When the hexagonal Re (10-11)/orthorhombic Sr2Sn (100) interface is calculated with r2SCAN+rVV10 with HSE06 band edges (remark: this method failed a lab check: a barrier's change between two metals on one substrate), the n-type barrier height is -0.132 eV and the p-type barrier height is 0.659 eV.
When the cubic Na (110)/rhombohedral CaGa2As2 (11-20) interface is calculated with r2SCAN+rVV10 with HSE06 band edges (remark: this method failed a lab check: a barrier's change between two metals on one substrate), the n-type barrier height is 0.802 eV and the p-type barrier height is -0.399 eV.